Calculated properties

With r2SCAN molecular dynamics, we obtain for the recoil ejection of ZnF from the surface of initially bare wurtzite ZnO(10-10), then modified (O replaced by 2 F: 0.7 per nm²) (kick along the outward normal to the group ZnF as a whole with ligands that it shared with its neighbours, which has 2 Zn-O, 1 Zn-F and 1 F-Zn bonds to the surface and whose Zn lies 1.36 Å below the highest atom, 1.34 nm² cell at 0 K, one trajectory after a recoil of 8.314 eV) a sum of the sphere-projected local magnetic moments on the ZnF at 13.54 fs of 0.00 μ_B, a sum of the sphere-projected local magnetic moments on the ZnF at 24.92 fs of 0.00 μ_B, a sum of the sphere-projected local magnetic moments on the ZnF at 40.88 fs of 0.00 μ_B, a sum of the sphere-projected local magnetic moments on the ZnF at 62.09 fs of 0.00 μ_B, a sum of the sphere-projected local magnetic moments on the ZnF at 88.87 fs of 0.21 μ_B and a sum of the sphere-projected local magnetic moments on the ZnF at 124.86 fs of 0.44 μ_B.